crystal	case	method	remark	result
hydrogen interstitial (H_i) in a-In-Ga-Zn-O with In:Ga:Zn = 2:1:2	mean over samples, Fermi level at the conduction band minimum, against ½H2	DFT-r2SCAN	a learned potential made the glass; not checked against measurements	defect formation energy at the lowest-energy site, q = +1 -1.44 eV; formation energy of the charge -1 defect at its most stable site, with only hydrides counted in the -1 state 0.99 eV
oxygen vacancy, amorphous InGaZnO4, 3 K/ps cooling	168-atom model no. 8, EF = E_CBM, chemical potential from ½O2	DD-PBE0	a learned potential made the glass; not checked against measurements	defect formation energy at the lowest-energy site, q = 0 2.63 eV
interstitial H in amorphous In-Zn oxide (In:Zn = 5:1)	174-atom sample no. 6, Fermi level at the conduction band minimum, against ½H2	DFT-HSE06	a learned potential made the glass; not checked against measurements	defect formation energy at the lowest-energy site, q = +1 -1.63 eV; formation energy of the charge -1 defect at its most stable site, with only hydrides counted in the -1 state 0.98 eV
V_O defect in amorphous Ga-Zn oxide, Ga/Zn = 1/5	150-atom model no. 2, EF = E_CBM, chemical potential from ½O2	HSE06 (relaxed in HSE06)	a learned potential made the glass; not checked against measurements	defect formation energy at the lowest-energy site, q = +2 2.75 eV
an O vacancy in amorphous In-Ga oxide (In:Ga = 1:1)	mean over samples, Fermi level at the conduction band minimum, against ½O2	DFT-r2SCAN	a learned potential made the glass; not checked against measurements	defect formation energy at the lowest-energy site, q = +2 1.75 eV; defect formation energy at the lowest-energy site, q = 0 2.66 eV
oxygen vacancy in amorphous In–Ga–Zn–O (In:Ga:Zn = 1:3:6)	154-atom model no. 2, EF = E_CBM, chemical potential from ½O2	HSE06 (relaxed in HSE06)	a learned potential made the glass; not checked against measurements	defect formation energy at the lowest-energy site, q = 0 2.63 eV
oxygen vacancy in amorphous In–Ga–Zn–O (In:Ga:Zn = 1:3:2)	168-atom model no. 2, EF = E_CBM, chemical potential from ½O2	HISS	a learned potential made the glass; not checked against measurements; corrected for the glass's own relaxation	defect formation energy at the lowest-energy site, q = +2 3.57 eV
an O vacancy in amorphous Ga-Zn oxide (Ga:Zn = 1:2)	156-atom sample no. 3, Fermi level at the conduction band minimum, against ½O2	DFT-HSE06	a learned potential made the glass; not checked against measurements	defect formation energy at the lowest-energy site, q = +2 3.43 eV; defect formation energy at the lowest-energy site, q = 0 2.71 eV